Relaxed structures from a DFT study of C on Si's site near the interface of SiO2 on 4H-SiC(11-20)

They can include metastable forms and reference structures, such as a clean host or a free molecule. Learned potentials proposed many of the starting structures, and made any amorphous part.

A periodic cell (C80H4O57Si106), relaxed in r2SCAN:
247
Lattice="10.6618 0 0 0 10.0772 0 0.455 0.5969 26.1351" pbc="T T T"
C 8.107 2.13 0.531
Si 2.808 0.172 0.63
C 2.828 2.094 0.595
C 6.422 9.536 0.624
Si 8.123 0.228 0.721
Si 4.575 5.204 0.728
C 4.555 7.094 0.669
C 10.053 7.237 0.749
Si 6.347 7.64 0.671
Si 1.023 2.65 0.778
Si 6.334 2.74 0.777
C 0.936 4.546 0.787
C 6.34 4.612 0.823
Si 9.924 5.368 0.792
C 1.089 9.529 0.765
Si 1.178 7.685 0.897
Si 9.024 2.745 2.145
Si 0.13 0.187 2.233
Si 5.452 0.166 2.171
Si 3.701 2.685 2.195
C 3.688 4.568 2.249
C 7.273 7.124 2.23
Si 9.05 7.787 2.243
C 3.678 9.633 2.205
C 9.018 9.674 2.237
C 0.123 2.072 2.271
C 5.466 2.054 2.267
C 9.031 4.636 2.276
Si 1.915 5.179 2.297
Si 7.252 5.24 2.316
Si 3.723 7.729 2.26
C 1.986 7.049 2.381
C 2.798 2.075 3.75
C 8.138 2.104 3.73
C 6.361 9.632 3.734
Si 2.805 0.183 3.758
Si 8.132 0.211 3.768
Si 1.016 2.696 3.804
Si 6.355 2.698 3.792
C 1.021 4.578 3.827
C 6.353 4.588 3.822
Si 4.581 5.215 3.792
Si 9.914 5.229 3.815
C 4.615 7.115 3.785
C 9.918 7.131 3.793
Si 1.04 7.735 3.833
Si 6.383 7.748 3.774
C 1.031 9.625 3.774
Si 0.137 0.183 5.32
Si 5.468 0.182 5.296
C 0.133 2.074 5.336
C 5.468 2.075 5.326
Si 3.689 2.698 5.303
Si 9.021 2.709 5.303
C 3.692 4.589 5.328
C 9.023 4.596 5.341
Si 1.917 5.218 5.349
Si 7.246 5.223 5.346
C 7.257 7.12 5.321
Si 3.704 7.739 5.32
Si 9.028 7.749 5.327
C 3.692 9.628 5.303
C 9.017 9.641 5.31
C 1.926 7.114 5.359
Si 2.803 0.182 6.849
C 2.8 2.077 6.846
C 8.131 2.082 6.849
C 6.356 9.631 6.843
Si 8.132 0.188 6.852
Si 1.022 2.701 6.875
Si 6.353 2.702 6.867
C 1.027 4.59 6.883
C 6.358 4.591 6.878
Si 4.583 5.221 6.866
Si 9.914 5.225 6.873
C 4.589 7.116 6.854
C 9.918 7.122 6.865
Si 1.033 7.742 6.881
Si 6.363 7.743 6.855
C 1.025 9.631 6.862
C 5.464 2.078 8.407
C 10.793 2.08 8.419
Si 3.685 2.7 8.389
Si 9.017 2.705 8.398
C 3.694 4.589 8.404
C 9.025 4.593 8.405
Si 1.919 5.222 8.418
Si 7.25 5.223 8.41
C 1.923 7.118 8.413
C 7.254 7.119 8.393
Si 3.699 7.739 8.39
Si 9.029 7.745 8.401
C 3.689 9.628 8.39
C 9.018 9.634 8.393
Si 5.465 10.26 8.39
Si 10.795 10.264 8.404
C 2.792 2.073 9.919
C 8.124 2.08 9.939
C 6.364 4.59 9.949
Si 4.588 5.218 9.942
Si 9.92 5.224 9.938
C 4.594 7.112 9.916
C 9.925 7.119 9.936
Si 1.036 7.744 9.947
Si 6.369 7.742 9.929
C 1.017 9.636 9.947
C 6.35 9.632 9.933
Si 2.795 10.257 9.932
Si 8.127 10.262 9.933
Si 1.018 2.704 9.966
Si 6.348 2.702 9.953
C 1.033 4.592 9.959
Si 3.707 7.727 11.446
C 5.449 2.081 11.498
C 10.777 2.095 11.528
Si 3.672 2.694 11.453
Si 9.007 2.706 11.479
C 3.7 4.577 11.479
C 9.038 4.594 11.473
Si 1.933 5.224 11.495
Si 7.26 5.222 11.482
C 1.932 7.119 11.477
C 7.283 7.119 11.459
Si 9.053 7.75 11.476
C 3.681 9.617 11.472
C 9.01 9.637 11.471
Si 5.447 10.266 11.473
Si 10.786 10.272 11.492
C 2.74 2.049 12.934
C 4.652 7.05 12.919
C 8.088 2.062 13.012
C 6.382 4.585 13.038
Si 4.6 5.173 13.024
Si 9.953 5.246 12.989
C 9.956 7.128 13.022
Si 1.076 7.758 13.03
Si 6.387 7.753 12.972
C 1.002 9.634 13.029
C 6.308 9.644 13.007
Si 2.768 10.247 13.009
Si 8.087 10.242 13.006
Si 1.022 2.739 13.082
Si 6.334 2.703 13.057
C 1.084 4.636 13.069
Si 3.86 7.694 14.419
Si 3.57 2.607 14.46
Si 8.976 2.745 14.461
C 9.039 4.625 14.498
Si 7.289 5.314 14.517
C 7.264 7.174 14.52
Si 9.023 7.717 14.548
C 3.724 9.535 14.501
C 8.99 9.572 14.487
Si 10.7 10.231 14.534
C 5.359 2.053 14.586
C 10.722 2.051 14.607
C 3.727 4.512 14.61
Si 1.994 5.34 14.621
C 2.077 7.22 14.552
Si 5.452 10.235 14.602
H 8.498 9.95 15.392
H 2.871 2.093 15.653
O 0.962 5.068 15.849
O 4.76 7.273 15.755
O 3.062 9.491 15.829
O 5.47 2.706 15.901
O 6.437 5.02 15.881
Si 10.016 5.327 15.937
O 9.703 6.938 15.874
O 0.563 9.479 15.887
O 6.202 9.477 15.858
O 0.336 2.443 16.017
O 8.447 2.353 15.982
Si 4.989 4.299 16.012
Si 6.297 7.83 15.993
Si 1.785 8.419 15.982
Si 9.679 2.817 16.965
O 9.599 4.437 17.241
O 4.356 4.63 17.449
O 6.942 7.491 17.449
O 1.66 7.614 17.366
O 9.673 2.072 18.363
Si 7.168 8.129 18.935
Si 4.557 4.285 19.007
Si 1.735 7.797 18.966
O 8.614 8.878 18.988
O 3.316 8.035 19.232
O 5.862 9.067 19.161
O 4.009 2.813 19.297
O 6.125 4.329 19.374
O 0.638 8.925 19.371
O 3.706 10.433 19.636
Si 9.314 2.116 19.935
O 3.75 5.32 19.923
O 1.402 6.477 19.853
Si 4.411 9.028 19.87
Si 9.84 9.213 20.018
O 7.762 2.452 20.178
O 7.199 7.09 20.167
Si 3.303 1.75 20.257
O 1.712 2.006 20.259
O 9.691 0.665 20.487
Si 6.877 3.702 20.666
O 10.167 3.212 20.754
Si 2.467 5.71 20.817
Si 0.993 2.985 21.325
O 7.747 4.869 21.347
O 1.745 4.409 21.427
O 9.729 8.4 21.401
O 4.605 8.652 21.429
Si 7.18 6.353 21.608
O 3.718 1.791 21.816
O 5.803 3.259 21.765
O 3.02 6.622 22.041
O 5.66 6.358 22.181
Si 4.416 7.373 22.401
Si 5.002 2.216 22.68
O 1.016 2.302 22.803
O 8.114 7.005 22.756
Si 8.993 8.357 22.832
O 5.907 0.932 22.993
O 7.998 9.586 23.141
Si 7.198 0.672 23.93
O 8.083 2.037 23.937
O 4.421 7.901 23.924
O 10.139 8.287 23.979
O 4.54 2.907 24.053
O 10.047 3.784 24.059
Si 0.863 3.14 24.176
O 2.229 4.03 24.352
O 7.597 4.573 24.444
Si 8.649 3.314 24.755
Si 3.643 3.678 25.134
Si 3.969 8.363 25.391
Si 10.308 8.991 25.417
O 6.481 10.483 25.389
O 4.322 5.108 25.542
Si 7.772 5.808 25.513
O 7.453 7.432 25.475
O 0.975 9.967 25.537
O 3.877 10.003 25.491
O 9.155 10.127 25.536
O 0.763 2.463 25.648
H 6.019 2.895 25.749
O 9.382 5.665 25.689
O 2.479 7.755 25.715
H 1.918 5.54 26.052

A periodic cell (C161H8O114Si211, charge +2), relaxed in HSE06:
494
Lattice="10.6618 10.0772 0 -10.6618 10.0772 0 0.455 0.5969 26.1351" pbc="T T T"
C -2.516 12.062 0.495
C 8.093 12.227 0.545
C 4.587 7.097 0.641
Si -7.847 10.246 0.634
C -7.843 12.167 0.577
C 2.838 12.167 0.618
C -4.367 14.608 0.604
Si -0.726 15.488 0.624
Si 4.524 5.2 0.679
C -6.125 7.073 0.667
Si -4.333 7.581 0.695
Si 6.354 7.736 0.719
C -4.266 9.472 0.672
C 6.402 9.605 0.669
Si 2.79 10.242 0.651
Si 8.113 10.343 0.75
Si -4.344 12.727 0.681
C 0.931 14.617 0.737
Si 4.552 15.269 0.737
C -0.606 17.353 0.729
Si 1.011 2.642 0.778
C 0.93 4.532 0.792
C -4.343 4.607 0.837
Si -0.747 5.333 0.811
C -0.605 7.196 0.769
C -9.564 9.544 0.771
C 1.072 9.502 0.768
Si -2.558 10.148 0.805
Si 1.056 12.709 0.817
Si 6.318 12.819 0.797
Si 1.179 7.661 0.919
Si 1.186 17.775 0.899
Si -1.606 12.8 2.117
C -1.633 14.702 2.102
Si 0.131 0.187 2.242
Si -1.646 2.739 2.16
C 3.691 4.557 2.218
C -3.389 7.097 2.242
C 7.278 7.115 2.204
C -6.989 9.617 2.204
C 3.673 9.625 2.207
C 9.017 9.677 2.237
Si -5.222 10.205 2.189
Si 0.139 10.233 2.248
Si 5.438 10.265 2.199
C -5.183 12.099 2.2
Si -6.963 12.749 2.165
Si 3.701 12.76 2.216
Si -3.401 15.308 2.151
Si -1.611 17.871 2.231
C 0.116 2.064 2.27
C -1.64 4.621 2.29
Si -3.419 5.217 2.333
Si 1.911 5.16 2.296
Si -6.945 7.712 2.26
Si -1.605 7.732 2.268
Si 3.732 7.721 2.257
C -1.626 9.62 2.275
C 0.13 12.124 2.276
C 5.457 12.139 2.288
C 3.67 14.638 2.251
Si 1.899 15.248 2.282
C 2.001 7.029 2.386
C 1.979 17.114 2.372
C -4.301 9.613 3.733
C 6.359 9.619 3.729
C -7.857 12.139 3.722
C -2.52 12.163 3.674
C 8.131 12.17 3.731
Si -4.303 12.76 3.734
C -4.302 14.65 3.688
Si -0.759 15.296 3.731
Si 1.018 2.681 3.798
C -4.319 4.576 3.829
C 1.024 4.56 3.822
Si -0.746 5.205 3.825
Si 4.584 5.204 3.753
C -6.05 7.102 3.778
C -0.732 7.103 3.802
C 4.622 7.1 3.77
Si -4.281 7.726 3.782
Si 1.048 7.714 3.841
Si 6.384 7.732 3.765
C -9.633 9.612 3.768
C 1.034 9.604 3.777
Si -7.861 10.246 3.756
Si 2.803 10.245 3.766
Si -2.532 10.264 3.779
Si 8.128 10.28 3.773
C 2.792 12.138 3.751
Si 1.017 12.759 3.811
Si 6.351 12.768 3.808
C 1.003 14.64 3.795
Si 4.572 15.28 3.794
C -0.749 17.194 3.76
Si 1.035 17.801 3.825
Si 0.134 0.168 5.315
C 0.133 2.058 5.324
Si -1.641 2.692 5.302
C -1.641 4.577 5.34
C 3.703 4.574 5.293
Si -3.417 5.208 5.35
Si 1.924 5.201 5.341
C -3.402 7.103 5.316
C 7.256 7.101 5.293
Si -6.963 7.725 5.313
Si -1.632 7.729 5.33
Si 3.707 7.723 5.312
C -6.971 9.615 5.29
C -1.644 9.623 5.305
C 3.694 9.611 5.296
C 9.016 9.622 5.298
Si -5.196 10.246 5.287
Si 0.137 10.242 5.32
Si 5.467 10.243 5.296
C -5.187 12.142 5.275
C 0.127 12.133 5.323
C 5.463 12.135 5.325
Si -6.969 12.762 5.279
Si -1.641 12.77 5.27
Si 3.685 12.76 5.305
C -1.646 14.656 5.262
C 3.68 14.651 5.316
Si -3.418 15.284 5.269
Si 1.906 15.282 5.331
C 1.921 17.176 5.341
Si -1.637 17.809 5.307
C 1.933 7.095 5.354
Si 4.586 5.205 6.838
C -6.075 7.1 6.838
C 4.592 7.098 6.837
Si -4.301 7.727 6.849
Si 6.363 7.723 6.839
C -9.639 9.614 6.847
C -4.309 9.617 6.826
C 6.356 9.611 6.831
Si -7.862 10.245 6.836
Si -2.533 10.249 6.843
Si 2.801 10.242 6.843
Si 8.13 10.247 6.843
C -7.859 12.14 6.817
C -2.533 12.144 6.809
C 2.794 12.136 6.834
C 8.128 12.14 6.837
Si -4.308 12.764 6.829
C -4.302 14.652 6.813
Si -0.754 15.285 6.826
C -0.747 17.18 6.835
Si 1.024 2.685 6.863
C -4.31 4.574 6.869
C 1.031 4.572 6.868
Si -0.745 5.207 6.869
C -0.741 7.104 6.857
Si 1.035 7.724 6.877
C 1.025 9.613 6.851
Si 1.018 12.761 6.864
Si 6.351 12.761 6.864
C 1.018 14.649 6.855
Si 4.577 15.282 6.857
Si 1.029 17.803 6.866
C 0.13 2.063 8.4
Si -1.645 2.687 8.387
C -1.638 4.575 8.392
C 3.697 4.572 8.375
Si -3.414 5.206 8.4
Si 1.922 5.204 8.403
C -3.408 7.101 8.378
C 1.926 7.099 8.4
C 7.253 7.099 8.369
Si -6.966 7.723 8.374
Si -1.634 7.727 8.391
Si 3.7 7.721 8.376
C -6.975 9.612 8.37
C -1.646 9.617 8.375
C 3.688 9.609 8.375
C 9.017 9.614 8.375
Si -5.201 10.245 8.372
Si 0.131 10.246 8.392
Si 5.463 10.241 8.38
C -5.198 12.141 8.368
C 0.126 12.139 8.398
C 5.46 12.136 8.394
Si -6.976 12.761 8.364
Si -1.647 12.765 8.367
Si 3.682 12.759 8.378
C 3.688 14.648 8.386
C -1.64 14.652 8.357
Si -3.414 15.283 8.366
Si 1.913 15.282 8.396
C 1.92 17.177 8.391
Si -1.635 17.802 8.378
Si 0.13 20.324 8.39
Si 1.016 2.686 9.948
C -4.302 4.571 9.933
C 1.033 4.573 9.939
Si -0.742 5.205 9.924
Si 4.588 5.2 9.917
C -6.069 7.094 9.894
C -0.736 7.1 9.918
C 4.595 7.093 9.896
Si -4.295 7.724 9.912
Si 1.035 7.725 9.934
Si 6.368 7.722 9.911
C -9.648 9.618 9.925
C -4.315 9.615 9.908
C 1.015 9.617 9.927
C 6.348 9.612 9.915
Si -7.87 10.24 9.912
Si -2.538 10.244 9.911
Si 2.793 10.238 9.918
Si 8.124 10.243 9.915
C -7.872 12.133 9.89
C -2.541 12.139 9.902
C 2.788 12.13 9.9
C 8.121 12.138 9.92
Si -4.316 12.762 9.919
Si 1.014 12.762 9.946
Si 6.345 12.759 9.939
C 1.028 14.65 9.93
C -4.299 14.65 9.908
Si -0.746 15.282 9.901
Si 4.584 15.277 9.924
C -0.739 17.177 9.907
Si 1.032 17.803 9.927
C -3.38 7.1 11.436
C 7.281 7.1 11.438
Si -6.958 7.709 11.423
Si 3.707 7.707 11.428
C -6.984 9.599 11.446
C -1.654 9.617 11.444
C 9.008 9.617 11.445
Si -5.22 10.248 11.444
Si -6.993 12.753 11.424
Si -1.659 12.764 11.443
Si 3.669 12.751 11.432
C -1.628 14.652 11.432
Si -3.404 15.28 11.447
Si -1.611 17.808 11.449
C 0.112 2.077 11.507
Si -1.658 2.686 11.46
C -1.627 4.574 11.453
C 3.699 4.558 11.452
Si -3.405 5.202 11.464
Si 1.932 5.205 11.476
C 1.932 7.099 11.459
Si -1.61 7.73 11.456
C 3.68 9.597 11.453
Si 5.443 10.245 11.455
Si 0.122 10.253 11.469
C -5.217 12.141 11.461
C 5.445 12.137 11.479
C 0.111 12.153 11.502
C 3.695 14.634 11.455
Si 1.93 15.283 11.468
C 1.93 17.177 11.453
Si 0.12 20.332 11.468
C -6.013 7.03 12.892
C 4.651 7.03 12.899
Si -4.279 7.735 12.945
C -7.927 12.108 12.901
C 2.734 12.105 12.908
Si -0.71 15.305 12.948
C -4.285 4.564 13.017
C 1.082 4.617 13.047
Si -0.712 5.225 12.969
Si 4.599 5.153 12.999
C -0.707 7.107 12.998
Si 1.074 7.738 13.01
Si 6.384 7.734 12.955
C -4.359 9.625 12.974
C 1 9.614 13.002
C 6.305 9.623 12.989
Si -7.897 10.228 12.98
Si -2.58 10.221 12.973
Si 2.768 10.225 12.988
Si 8.084 10.221 12.979
C -2.581 12.118 12.968
C 8.085 12.118 12.99
Si -4.333 12.759 13.018
Si 6.33 12.757 13.037
C -4.282 14.643 13.002
C 1.081 14.694 13.038
Si 4.597 15.23 13.001
C -0.708 17.186 12.99
Si 1.073 17.817 13.005
C 0.999 19.693 13.001
Si 1.017 2.719 13.061
Si 1.016 12.796 13.054
Si -1.686 2.724 14.439
Si -6.804 7.68 14.389
Si 3.859 7.674 14.399
Si -7.092 12.666 14.423
Si 3.568 12.664 14.431
Si -1.689 12.806 14.408
C -1.63 4.603 14.477
Si -3.382 5.296 14.495
C -3.402 7.157 14.493
C 2.075 7.203 14.536
C 7.26 7.155 14.509
Si -1.641 7.694 14.521
C -6.95 9.522 14.477
C 3.717 9.517 14.489
C -1.677 9.552 14.455
C 8.987 9.551 14.456
Si 0.03 10.214 14.497
Si 10.694 10.214 14.499
C -5.304 12.115 14.548
C -1.624 14.685 14.454
Si -3.374 15.372 14.48
C 2.074 17.281 14.529
Si -1.641 17.774 14.514
C 0.059 2.033 14.592
C 3.726 4.492 14.589
Si 1.991 5.322 14.596
Si -5.219 10.22 14.561
Si 5.449 10.211 14.584
C 0.052 12.111 14.578
C 5.357 12.111 14.568
C 3.722 14.569 14.584
Si 1.991 15.399 14.588
H -2.172 9.932 15.356
H 8.492 9.928 15.358
H -7.784 12.151 15.621
H 2.871 12.156 15.628
O -5.904 7.27 15.726
O 4.754 7.253 15.739
O 0.959 5.05 15.823
O -0.966 6.91 15.846
O 6.199 9.447 15.844
O -7.607 9.479 15.785
O -4.463 9.47 15.815
O 0.557 9.467 15.85
O 3.057 9.475 15.796
O -5.182 12.758 15.847
O -4.223 15.076 15.845
O 0.958 15.131 15.815
O -0.963 16.996 15.838
O -4.24 5.009 15.857
Si -0.648 5.301 15.911
O -2.23 12.422 15.925
O 5.471 12.765 15.862
Si -0.646 15.389 15.888
Si 1.78 18.491 15.95
O 0.556 19.542 15.852
O 0.332 2.416 15.986
Si -4.37 7.827 15.954
Si 6.287 7.803 15.989
Si 1.779 8.413 15.955
O 8.454 12.405 15.962
O 0.314 12.51 15.969
Si -5.662 14.342 15.978
Si 4.984 14.351 15.985
Si -0.979 2.788 16.94
Si -1.006 12.892 16.901
O -1.052 4.405 17.217
O -1.075 14.506 17.193
O 4.414 4.57 17.444
O -3.725 7.512 17.416
O 1.649 7.648 17.365
O 4.35 14.656 17.43
O 1.64 17.724 17.36
O 6.885 7.466 17.487
O -0.999 2.038 18.345
O -1.054 12.154 18.305
Si -3.52 8.135 18.902
Si 1.681 7.864 18.957
Si 7.124 8.13 18.954
O -2.094 8.91 19.001
O 8.574 8.856 18.978
Si 4.512 14.342 18.994
Si -6.076 14.405 19.014
Si 1.706 17.851 18.956
O -4.835 9.05 19.151
O 5.823 9.056 19.18
O -7.395 8.046 19.261
O 3.255 8.11 19.262
O 0.587 9.003 19.338
O 3.796 12.959 19.343
O -6.413 12.888 19.39
O 6.076 14.281 19.364
O 0.577 18.92 19.44
O -4.542 14.654 19.486
O -6.97 10.445 19.599
O 3.726 10.501 19.697
O 3.63 5.303 19.844
O 1.396 16.509 19.819
Si -1.335 2.084 19.918
O 1.347 6.565 19.874
Si -6.281 9.036 19.858
Si 4.374 9.069 19.887
Si -1.401 12.262 19.865
O 3.788 15.447 19.905
Si -0.864 9.287 20
Si -0.884 19.249 20.021
O -3.483 7.07 20.11
O -2.937 12.665 20.148
O 7.791 12.516 20.212
O 1.867 2.119 20.288
O 7.219 7.21 20.326
Si -7.228 11.843 20.281
Si 3.216 11.854 20.329
O 1.613 12.008 20.422
O 9.678 10.698 20.494
O -1.064 10.819 20.462
O -0.532 13.39 20.633
O -0.447 3.161 20.713
Si 6.866 13.749 20.667
Si -3.786 13.901 20.7
Si 2.41 5.753 20.791
Si 2.487 15.792 20.785
Si 1.03 3.024 21.321
O -2.964 4.879 21.328
Si 0.895 13.137 21.321
O -0.907 8.498 21.404
O -6.087 8.688 21.427
O 4.6 8.67 21.436
O 1.765 14.484 21.402
O -1.131 18.403 21.41
O 1.674 4.493 21.457
O -2.877 15.025 21.469
Si -3.507 6.375 21.563
Si -3.505 16.472 21.695
O -6.75 11.774 21.824
O 5.807 13.296 21.779
O -4.84 13.489 21.829
O 3.652 11.913 21.881
O 3.045 6.622 22.011
O 3.006 16.71 22.021
O -5.016 6.398 22.158
O 5.694 6.446 22.322
Si -6.267 7.397 22.384
Si 4.38 7.421 22.42
O -2.573 7.075 22.686
Si 4.961 12.316 22.709
Si -5.569 12.373 22.718
O 1.04 2.32 22.791
Si -1.643 8.379 22.819
O 0.651 12.597 22.851
Si -1.668 18.553 22.895
O 5.831 11.019 23.063
O -4.479 11.264 23.095
O -2.514 17.012 23.122
O 7.891 9.578 23.174
O -2.569 9.661 23.193
O -6.264 7.91 23.913
O 4.372 7.952 23.927
O -0.651 3.752 24.04
O -0.522 8.246 23.986
Si 7.128 10.783 23.985
O 8.04 12.115 23.958
O -0.488 18.511 23.97
Si -3.34 10.743 24.083
O -6.156 13.019 24.055
O 4.489 13.042 24.058
Si 0.835 3.142 24.169
O 2.182 4.047 24.348
O -2.337 12.13 24.292
Si 0.776 13.193 24.318
O 2.132 14.088 24.39
O -3.082 4.571 24.459
O -0.864 13.644 24.687
Si -2.035 3.315 24.773
Si -2.542 16.529 24.845
Si 3.586 3.696 25.125
C -1.726 12.818 25.188
Si 3.597 13.765 25.162
O -3.575 15.374 25.283
O -1.089 16.03 25.297
Si -6.702 8.359 25.388
Si 3.951 8.384 25.407
Si -0.357 8.917 25.437
O 6.454 10.511 25.448
O 4.228 5.141 25.514
Si -2.899 5.788 25.537
O -3.214 7.41 25.489
O 7.646 7.83 25.503
O -6.772 9.997 25.499
O 3.855 10.015 25.502
O 9.161 10.206 25.547
O -4.159 10.466 25.458
Si -0.337 19.169 25.452
O 0.742 2.477 25.645
O 0.937 9.929 25.569
O -1.552 10.026 25.578
H -4.57 12.893 25.601
O 4.267 15.194 25.556
O 0.999 20.101 25.555
O -1.29 5.634 25.707
O 2.481 7.749 25.734
O 0.86 12.408 25.71
O 2.464 17.849 25.705
H 5.998 12.981 25.766
H 1.981 15.592 26.041
H 1.896 5.534 26.052
